DFT results

Within PBEsol on HSE06 geometries, a S_O-Ge_Si pair in alpha-quartz SiO2 (charge +1, spin 1/2, about C1 symmetry, nucleus: O with 2 Si at 1.58 to 1.63 Å, 3.0 Å from the atom with the most spin) is found to have an isotropic ¹⁷O hyperfine constant A_iso of -1.18 MHz, a ¹⁷O anisotropic HFCC A_aniso (A∥ = A_iso + 2A_aniso) of -7.40 MHz, a ¹⁷O quadrupolar coupling constant CQ of -4.97 MHz and a Voronoi spin population of the atom of 0.044 electrons. A Ti_Hf-Al_Hf pair in monoclinic HfO2 (charge 0, spin 1/2, about C1 symmetry, nucleus: O with 1 Ti at 1.89 Å and 2 Hf at 2.12 to 2.21 Å, 2.65 Å from the atom with the most spin) was studied in DD-PBE0 on HSE06 geometries (remark: a lower, rearranged state exists), where its isotropic ¹⁷O hyperfine constant A_iso equals -9.36 MHz, its ¹⁷O anisotropic HFCC A_aniso (A∥ = A_iso + 2A_aniso) equals -7.81 MHz and its Voronoi spin population of the atom equals 0.045 electrons. Within HSE06, Ga on Zr's site next to a vacancy of O in monoclinic ZrO2 [P21/c] (charge 0, spin 1/2, on the O site with 3 Zr at a mean 2.09 Å, about C1 symmetry, nucleus: O with 3 Zr at 2.06 to 2.17 Å, 4.58 Å from the atom with the most spin) (remark: this charge is never the stable one) is found to have an isotropic ¹⁷O hyperfine constant A_iso of -11.6 MHz, a ¹⁷O anisotropic HFCC A_aniso (A∥ = A_iso + 2A_aniso) of -4.90 MHz, a ¹⁷O quadrupolar coupling constant CQ of 1.70 MHz, an EFG asymmetry parameter η of 0.26, a Voronoi spin population of the atom of 0.056 electrons and a s-projected spin magnetization within the atom's PAW sphere of 0.001 electrons. An Al_Ge-Al_Ge pair in rutile GeO2 [P4_2/mnm] (charge 0, spin 1, about Cs symmetry, nucleus: O with 2 Ge at 1.85 to 1.89 Å and 1 Al at 1.89 Å, 2.67 Å from the atom with the most spin, mean of 2 alike) was studied in DD-PBE0 on HSE06 geometries, where its isotropic ¹⁷O hyperfine constant A_iso equals -1.81 MHz, its ¹⁷O anisotropic HFCC A_aniso (A∥ = A_iso + 2A_aniso) equals -2.52 MHz, its ¹⁷O quadrupolar coupling constant CQ equals 6.08 MHz and its Voronoi spin population of the atom equals 0.034 electrons.